| formula | space group | functional | B_0 [GPa] | experiment |
|---|---|---|---|---|
| ScSb3Se4Te2 | R3m | PET-OMat-S+D3(BJ) (machine-learned potential) | 37 | - |
| tetragonal Pb-Cu-In compound Pb2CuIn | P4/mmm, No. 123 | DFT-PBEsol | 57 | - |
| NaCl-type GaN | - | WC | 251 | bulk modulus = 208 GPa (NaCl type, high-pressure phase, equation-of-state fit, high-pressure X-ray diffraction) |
| rhombohedral gallium aluminum nitride (GaAlN2) | R3m, No. 160 | DFT-PBEsol | 195 | - |